r²SCAN-D4//ωB97X-D3(BJ) run on gas-phase dissociation Ir(allyl)(CO) → Ir(allyl) + CO (remark: not checked against measurements) finished: BDE at 0 K = 2.94 eV
PBE0-D3(BJ)//ωB97X-D3(BJ) run on the gas-phase dissociation PMe2Ph → PMePh + CH3 (remark: not checked against measurements) finished: BDE at 0 K = 2.85 eV
CCSD(T)//ωB97X-D3(BJ) run on gas-phase dissociation B(SiMe3)Cl2 → B(SiMe3)Cl + Cl (remark: not checked against measurements) finished: BDE at 0 K = 5.07 eV
B2GP-PLYP-D3(BJ)//ωB97X-D3(BJ) run on vapor-phase elimination of atomic I from AlBr₂I to give AlBr₂ (remark: not checked against measurements) finished: BDE at 0 K = 3.38 eV
r²SCAN-D4//ωB97X-D3(BJ) run on vapor-phase elimination of atomic O from WO₂I₂ to give WOI₂ (remark: not checked against measurements) finished: BDE at 0 K = 7.25 eV
r²SCAN-D4//ωB97X-D3(BJ) run on gas-phase dissociation Ga(C5Me5)Me → GaMe + C5Me5 (remark: not checked against measurements) finished: BDE at 0 K = 1.14 eV
r²SCAN-D4//ωB97X-D3(BJ) run on gas-phase dissociation WCp2H2 → WCp2H + H (remark: not checked against measurements) finished: BDE at 0 K = 3.06 eV
B2GP-PLYP-D3(BJ)//ωB97X-D3(BJ) run on vapor-phase elimination of atomic F from TaHF₃ to give TaHF₂ (remark: not checked against measurements; a ground state's spin is unsure) finished: BDE at 0 K = 6.02 eV
B2GP-PLYP-D3(BJ)//ωB97X-D3(BJ) run on gas-phase dissociation CHF2CHF → CHF=CHF + F, parent molecule: 1,2,2-trifluoroethyl radical (remark: not checked against measurements) finished: BDE at 0 K = 2.38 eV
PBE0-D3(BJ)//ωB97X-D3(BJ) run on vapor-phase elimination of atomic F from RhF₂ to give RhF (remark: not checked against measurements) finished: BDE at 0 K = 4.40 eV
PBE0-D3(BJ)//ωB97X-D3(BJ) run on the gas-phase dissociation Ti(NH2) → Ti + NH2 (remark: not checked against measurements; a ground state's spin is unsure) finished: BDE at 0 K = 3.63 eV
ωB97M-V//ωB97X-D3(BJ) run on vapor-phase elimination of atomic F from SiFBr to give SiBr (remark: not checked against measurements) finished: BDE at 0 K = 6.34 eV
CCSD(T)//ωB97X-D3(BJ) run on gas-phase dissociation InMe(O2CH) → InMe + O2CH (remark: not checked against measurements) finished: BDE at 0 K = 3.08 eV
r²SCAN-D4//ωB97X-D3(BJ) run on vapor-phase elimination of atomic H from C₂H₅ to give C₂H₄, parent molecule: ethyl radical (remark: not checked against measurements) finished: BDE at 0 K = 1.76 eV
PBE0-D3(BJ)//ωB97X-D3(BJ) run on unimolecular gas-phase decomposition of Pt(CO)₄ to Pt(CO)₃ + CO (remark: not checked against measurements) finished: BDE at 0 K = 0.74 eV
B2GP-PLYP-D3(BJ)//ωB97X-D3(BJ) run on the gas-phase dissociation IrCp → Ir + Cp (remark: not checked against measurements; includes a large, rough spin-orbit shift) finished: BDE at 0 K = 3.08 eV
B2GP-PLYP-D3(BJ)//ωB97X-D3(BJ) run on the gas-phase dissociation CF2ClCF2Cl → CF2Cl + CF2Cl, parent molecule: 1,2-dichlorotetrafluoroethane (remark: not checked against measurements) finished: BDE at 0 K = 3.66 eV
ωB97M-V//ωB97X-D3(BJ) run on the gas-phase dissociation HfCl3(OH) → HfCl2(OH) + Cl (remark: not checked against measurements) finished: BDE at 0 K = 5.28 eV
PBE0-D3(BJ)//ωB97X-D3(BJ) run on the gas-phase dissociation Co(MeCp)(CO) → Co(MeCp) + CO (remark: not checked against measurements) finished: BDE at 0 K = 2.18 eV
ωB97M-V//ωB97X-D3(BJ) run on the gas-phase dissociation SF4Cl → SF4 + Cl (remark: not checked against measurements) finished: BDE at 0 K = 0.17 eV
CCSD(T)//ωB97X-D3(BJ) run on gas-phase dissociation AlCl(NMe3) → Al(NMe3) + Cl (remark: not checked against measurements) finished: BDE at 0 K = 5.17 eV
PBE0-D3(BJ)//ωB97X-D3(BJ) run on gas-phase dissociation (SiMe2OMe)2O → CH3Si(O)(CH3)OSi(CH3)2OCH3 + CH3, parent molecule: 1,3-dimethoxytetramethyldisiloxane (remark: not checked against measurements) finished: BDE at 0 K = 3.85 eV
r²SCAN-D4//ωB97X-D3(BJ) run on the gas-phase dissociation SeH(SiH3) → Se(SiH3) + H (remark: not checked against measurements) finished: BDE at 0 K = 3.21 eV
CCSD(T)//ωB97X-D3(BJ) run on gas-phase dissociation SiMe(SH) → Si(SH) + CH3 (remark: not checked against measurements) finished: BDE at 0 K = 3.05 eV